Computed values

compound  system  method  shortest bond from adsorbate N to surface W [Å]
MeNH2 adsorbed on bare W(110)  intact molecule, surface coverage 0.88 nm^-2  rev-vdW-DF2  2.29